At the r²SCAN+rVV10 level, the reaction N-H* + VO(OiPr)3 → N-VO(OiPr)2* + iPrOH (first ligand exchange) on beta-Si3N4 (0001) surface, 6.0 NH2/nm² + 6.0 NH/nm² (1.50 nm² cell) shows a V-N bond length of the newly formed bond in the product of 1.83 Å.